Q: What does DD-PBE0 on HSE06 geometries give for the Y–Ga complex (Y_Al–Ga_Al) in α-Al₂O₃ [R3̄c] (charge +1, spin 1/2, about C1 symmetry, nucleus: Al with 6 O at 1.80 to 2.02 Å, 2.0 Å from the atom with the most spin) (remark: the isotropic part lacks core polarization)?
A: The isotropic component of the aluminum-27 hyperfine interaction is -11.6 MHz and the ²⁷Al anisotropic hyperfine constant b (A∥ = a + 2b) is 0.77 MHz.